attack of F⁻(aq) that cleaves the Sc–O linkage in Sc(OH)₂(H₂O)–OSi(OH)₃ (a molecular model of scandium silicate), 3 additional explicit water molecules, 1 M etchant, pathway in which the metal first binds the incoming group by ωB97M-V/SMD//B3LYP-D4 (remark: this method missed its lab check; the metal has fewer neighbors than in many solids, so may react far more easily than its film; the metal may hold too few waters; ωB97M-V's barriers on metals are below measured ones; forms with a further bridge, which can be much lower, were left out) => Gibbs energy barrier at 25 °C (largest rise from the reactants or any minimum reached first) 46.6 kJ/mol, log10 of the Eyring rate per bond in s⁻¹ (25 °C, 1 mol/L of etchant) 4.6